Calculated properties

crystal  symmetry  system  theory  remark  result
MgLa2Zn4Si3  C222, orthorhombic  zinc-site lithium (site 1 of 3), 1-in-12 replacement  r2SCAN  -  DOS near EF (about ±0.4 eV) 0.256 states/eV per atom
Co5Pt2Pd  R3m, rhombohedral  platinum-site nickel (site 1 of 2), Ni doping level: 25%  LDA  -  DOS near EF (about ±0.4 eV) 1.154 states/eV per atom; spin polarization ratio near the Fermi energy -59.88 %; total spin magnetic moment of the cell 19.41 μ_B; max. atomic spin moment ms 1.853 μ_B
Pt2AuTe3  P-3m1, trigonal  -  HSE06  -  DOS near EF (about ±0.4 eV) 0.311 states/eV per atom
Pt6Ni5Al  C2/m, monoclinic  platinum-site iridium (next to 1 Al, 7 Ni and 4 Pt), Ir doping level: 8.33%  r2SCAN+rVV10  -  DOS near EF (about ±0.4 eV) 0.873 states/eV per atom; spin polarization ratio near the Fermi energy -52.13 %; total spin magnetic moment of the cell 12.49 μ_B; max. atomic spin moment ms 0.987 μ_B
AlB2-type yttrium diboride  -  yttrium-site silver, 1-in-8 replacement  r2SCAN+SOC  -  DOS near EF (about ±0.4 eV) 0.234 states/eV per atom
Heusler NbCo2Al  -  cobalt-site iron, 1-in-16 replacement  r2SCAN  doubtful  DOS near EF (about ±0.4 eV) 0.226 states/eV per atom; spin polarization ratio near the Fermi energy 86.75 %; total spin magnetic moment of the cell 15 μ_B; max. atomic spin moment ms 1.308 μ_B
AuCu2Sn3  P-3m1, trigonal  neutral interstitial oxygen, 36-site supercell  HSE06  -  DOS near EF (about ±0.4 eV) 0.289 states/eV per atom
La5GaAl2  I4/mcm, tetragonal  aluminum-site zinc, 1-in-8 replacement  HSE06  -  DOS near EF (about ±0.4 eV) 0.830 states/eV per atom
ZrCu7Al5  Cm, monoclinic  neutral zirconium-on-aluminum antisite (next to 5 Al, 8 Cu and 1 Zr), 26-site supercell  HSE06  -  DOS near EF (about ±0.4 eV) 0.260 states/eV per atom
Zr3Co4Ge2Si2  Immm  neutral Zr vacancy (12-fold site), 33-atom cell  LDA  -  DOS near EF (about ±0.4 eV) 0.815 states/eV per atom
HfTa2Rh3Zn6  Cmm2, orthorhombic  -  PBEsol  -  DOS near EF (about ±0.4 eV) 0.499 states/eV per atom; shear modulus (VRH average) 60.33 GPa; Young's modulus (Voigt–Reuss–Hill average) 159.9 GPa; frequency of the highest optical mode at Γ in the computed cell 209.1 cm⁻¹; ΔE_mix vs. P4mm TaRhZn2 and P4mm HfRhZn2 7.621 meV per atom; Poisson's ratio νH in the Hill approximation 0.325
Hf4C2SbTe  P-6m2, hexagonal  carbon-site silicon, 1-in-8 replacement  optPBE-vdW  -  DOS near EF (about ±0.4 eV) 0.363 states/eV per atom